Computed values

vacancy-containing (11-23) grain boundary in ruthenium (expanded site and compressed site both vacant) by r2SCAN meta-GGA → GB excess volume 0.754 Å, specific resistance 0.783 fΩ m²
H<sub>3</sub>Si–SH bond insertion by Si(NH<sub>2</sub>)(GeH<sub>3</sub>) by HSE06 (Psi4) → insertion TS energy relative to isolated reactants 12.03 kJ/mol
Se in a void of the film (site 3, with 2 Hf and 5 Si as neighbours) at a contact of amorphous Hf0.50Si0.50 on Si, sample 4 by r2SCAN meta-GGA → ΔV (doped − undoped) 13.5 Å³, residual energy after dopant removal 0.00051 eV, magnitude of the volume change remaining once the dopant is removed 0.33 Å³
a Σ9(114) grain boundary in W with O in hole 1, in a 2-fold cell by HSE06 (our DFT code, on a learned potential's structure, coarse mesh) → segregation energy per defect -2.59 eV, grain boundary energy per unit area 1.89 J m-2
substitutional As on Si site 2 (2 Mo and 3 Si neighbors) in layer 1 of the a-Mo<sub>0.33</sub>Si<sub>0.67</sub>/Si interface (sample 1) by HSE06+SOC → bulk-to-site segregation energy -0.59 eV, ΔSBH for electrons 0.018 eV
H<sub>3</sub>Si–SiH<sub>2</sub>Cl bond insertion by GeH<sub>2</sub> by CCSD(T) at the basis limit → insertion TS energy relative to isolated reactants -0.12 kJ/mol, reaction energy ΔE -184.65 kJ/mol, singlet–triplet gap of the inserting species 112.28 kJ/mol
monolayer Al/Rh(111) surface with adsorbed oxygen by the mean of r²SCAN and BEEF-vdW → adsorption energy E<sub>ads</sub> of O at 1/4 monolayer -4.72 eV, energy of adsorption of additional oxygen from 1/4 up to 1/2 monolayer coverage -4.60 eV, oxygen adsorption energy for the coverage step from 1/2 to 1 ML -4.73 eV, work function shift at 1/4 ML coverage 0.29 eV, surface-normal vibrational wavenumber of O at 1/4 ML 481 cm-1, ΔE<sub>swap</sub> of the top two layers with O adsorbed 1.0 eV per atom
H hopping along P(for O)-Si⁴⁺-CH2(for O) in amorphous SiO2, model A (around 60: Si-O-Si 133° and 140°) by HSE06 (VASP, on relaxed structures, arrangements: 3) → ΔE<sub>f</sub> referenced to the same atom in the Si crystal -3.06 eV
O/Rh(1 ML)/Pt(111) (1.34 L O<sub>2</sub> dosed at 350 K) by kinetic Monte Carlo on BEEF-vdW (VASP, runs: 64) → O* coverage 0.29 ML
As migration along the Si⁰–Si³⁺–O path at the Si(001)/SiO<sub>2</sub> interface (model A, entry 5, Si–Si = 2.33 Å, Si–O–Si = 131°) by r²SCAN (CP2K, relaxed, arrangements: 3) → net energy change on hopping 2.75 eV
selenium impurity occupying silicon site 5 in plane 3, surrounded by 4 Si, at an amorphous Ti<sub>0.50</sub>Si<sub>0.50</sub> contact on silicon (wide sample 7) by HSE06+SOC → bulk-to-site segregation energy -1.40 eV, ΔSBH for electrons -0.246 eV
a Σ3(112) grain boundary in Mo with S for its roomy atom by r2SCAN meta-GGA → segregation energy per defect -1.24 eV, grain boundary energy per unit area -0.95 J m-2, GB excess volume 0.987 Å, specific resistance 1.128 fΩ m²
a Σ5(310) grain boundary in Rh with Cl for its roomy atom by r2SCAN meta-GGA → GB excess volume 1.27 Å, specific resistance 0.759 fΩ m²
Si hopping along O-Si⁴⁺-O at a Si(111)/SiO2 interface, model A (around 16: Si-O-Si 139° and 152°) by r²SCAN (VASP, relaxed, force limit: 0.015) → hopping barrier 2.45 eV
monolayer W/Mo(110) surface with adsorbed oxygen by the mean of r²SCAN and BEEF-vdW → adsorption energy E<sub>ads</sub> of O at 1/4 monolayer -4.09 eV, energy of adsorption of additional oxygen from 1/4 up to 1/2 monolayer coverage -4.02 eV, oxygen adsorption energy for the coverage step from 1/2 to 1 ML -3.52 eV, work function shift at 1/4 ML coverage -0.08 eV, surface-normal vibrational wavenumber of O at 1/4 ML 506 cm-1, ΔE<sub>swap</sub> of the top two layers with O adsorbed -0.12 eV per atom
Cu Σ11(113) grain boundary with S substituted at the tight site by r2SCAN meta-GGA → segregation energy per defect -0.25 eV, GB excess volume 1.66 Å
O2 on Mo(110), with oxygen at 1/4 ML by the mean of r²SCAN and BEEF-vdW → ΔE‡(O<sub>2</sub> dissociation) 0.00 eV, dissociative chemisorption energy ΔE<sub>diss</sub> of O<sub>2</sub> -7.53 eV, Φ before O<sub>2</sub> adsorption 4.76 eV
substitutional P on Si site 1 of plane 5, with 4 Si nearest neighbors, in sample 1 of an amorphous Ti<sub>0.33</sub>Si<sub>0.67</sub> contact to Si by r²SCAN (VASP, unrelaxed, k points: 4) → bulk-to-site segregation energy -0.35 eV, ΔSBH for electrons -0.997 eV
a Σ11(113) grain boundary in Ir with Si in hole 1 and H for its tight atom by r2SCAN meta-GGA → segregation energy per defect -0.6 eV, grain boundary energy per unit area -0.98 J m-2, GB excess volume 1.22 Å, specific resistance 0.791 fΩ m²
O/Rh(111) after exposure to 30 L of O<sub>2</sub> at 200 K by kinetic Monte Carlo on BEEF-vdW (VASP, hop ceiling: 0.03) → O* coverage 0.38 ML
H<sub>3</sub>Si–SiH<sub>2</sub>CH<sub>3</sub> bond insertion by Sb(NH<sub>2</sub>) by ωB97M-V (PySCF) → insertion TS energy relative to isolated reactants -6.36 kJ/mol
O/Pd(1 ML)/Ru(0001) (ε = +3%) by HSE06 (our DFT code, free layers: 2, k points: 16, layers: 4) → adsorption energy E<sub>ads</sub> of O at 1/4 monolayer -0.48 eV, work function shift at 1/4 ML coverage 1.15 eV
Ge hopping along Si⁰-Si³⁺-O at a Si(110)/SiO2 interface, model A (entry 8: Si-Si 2.34 Å, Si-O-Si 134°) by r²SCAN (VASP, on a learned potential's structure, spin orbit: False) → net energy change on hopping -0.240 eV
Ga for Ge in plane 5 (site 3, with 1 Ge and 3 Si as neighbours) at a contact of amorphous Ti0.50(Si,Ge)0.50 on Si0.5Ge0.5, sample 4 by HSE06+SOC → bulk-to-site segregation energy -0.48 eV, ΔSBH for electrons 0.770 eV